DFT (PBEsol) gives Cd₃S₂Se (space group P3m1, no. 156) (-1% uniaxial strain along [0001]) a computed bandgap of 0.6 eV.